Computed values

Within HSE06 ΔSCF, an O atom (bonded to 3 Al at 1.76 to 1.83 Å; 3.4 Å from the defect's centre; 4.1 Å into the amorphous Al2O3 from the interface) at an O vacancy with 2 N in place of 2 O beside it (charge 0; 0.7 Å into the amorphous Al2O3 from the interface) in a stack of amorphous Al2O3 on amorphous InGaZn4O7 (remark: atoms' shifts narrowly missed their lab check; one small model of the interface; includes a wider rearrangement of the stack; atoms move off their sites) is found to have a core-level O 1s binding-energy shift (relative to the mean line inside the amorphous Al2O3 without the defect) of -0.40 eV. Within r²SCAN, an O atom (bonded to 3 In and 1 Ga; 3.24 Å from the defect) at an O vacancy (charge 0; the missing O was bonded to 2 In and 2 Ga; nearest metals Ga at 1.3 Å, In at 1.9 Å, In at 2.2 Å, Ga at 2.6 Å and Ga at 3.6 Å) in amorphous indium gallium oxide with an atomic In:Ga ratio of 1:1 (remark: not checked against measurements; a learned potential made the glass; with the core hole its sign may differ) is found to have an initial-state O 1s binding-energy shift (relative to its element's mean in the defect-free film) of -0.23 eV and an initial-state O 1s binding-energy shift (relative to the same atom without the defect) of 0.03 eV. The Ge_{Si}-O_{C} complex in 4H-silicon carbide (lowest-energy configuration for each charge state) was studied in r²SCAN (remark: not checked against measurements), where its lowest principal value of the elastic dipole (positive if it expands the crystal) (charge +1, Fermi level at the valence band top) equals -1.4 eV, its middle principal value of the elastic dipole (positive if it expands the crystal) (charge +1, Fermi level at the valence band top) equals 3.2 eV and its highest principal value of the elastic dipole (positive if it expands the crystal) (charge +1, Fermi level at the valence band top) equals 14.5 eV. gaseous MgH(vinyl) (name: hydrido(vinyl)magnesium) was studied in binary-encounter-Bethe (BEB) theory on G0W0 levels//ωB97X-D3(BJ) (remark: this method missed its lab check), where its peak total electron-impact ionization cross section equals 9.11 Å². Within LAK on r2SCAN geometries, cubic ZnS (F-43m) with Br on 6.25% of the S sites (1.6×10²¹ cm⁻³) (periodic array of neutral dopants, at the undoped r2SCAN lattice, no spin-orbit coupling) (remark: the same calculation in HSE06 missed its lab check) is found to have a rise of the absorption edge (undoped host with as many electrons in rigid bands) of 1.226 eV, an optical effective mass (undoped host with as many electrons in rigid bands) of 0.516 m_e and a unscreened plasma energy (undoped host with as many electrons in rigid bands) of 2.07 eV. Within r²SCAN, an O atom (bonded to 1 In, 2 Ga and 1 Zn; 2.82 Å from the defect) at interstitial H (charge -1; as H on metal; nearest metals Ga at 1.6 Å, Ga at 2.1 Å, In at 3.1 Å, Ga at 3.3 Å and Ga at 3.4 Å) in a-InGaZnO (In:Ga:Zn = 1:4:1) (remark: not checked against measurements; a learned potential made the glass; usually not the lowest form at this charge; includes a lasting rearrangement of the glass; without the cell's charged background, about 0.2 eV higher per unit of positive charge; with the core hole its sign may differ) is found to have an initial-state O 1s binding-energy shift (relative to its element's mean in the defect-free film) of 0.27 eV and an initial-state O 1s binding-energy shift (relative to the same atom without the defect) of 0.16 eV. Within r²SCAN, an O dangling bond (backed by one Si) with added F near the interface of SiO2 on Si(001) (model 2) (3.8 Å into the amorphous SiO2 from interface 2) (remark: one site in one model; its depth differs with its charge; the site was built around H, so may be tight; a lower structure may be missing; the passivant doesn't stay bonded at the defect; the defect moves or rebonds away from this site; not checked against measurements) is found to have a passivation reaction energy (negative if exothermic) exchanging atoms with F2 molecules (Fermi level at mid-gap of Si) of -2.17 eV and a passivation reaction energy (negative if exothermic) from HF, releasing 1/2 H2 (Fermi level at mid-gap of Si) of 0.65 eV. the aqueous half-reaction [Fe(C10H12N2O8)(H2O)]⁻ + e⁻ ⇌ [Fe(C10H12N2O8)]²⁻ + H2O (ligand, in any protonation state: ethylenediaminetetraacetate) was studied in PBE0-D3(BJ)/SMD//B3LYP-D4 with 12 explicit outer waters (remark: the method's mean absolute error on like measurements is 0.19 V), where its standard reduction potential vs SHE equals 0.19 V.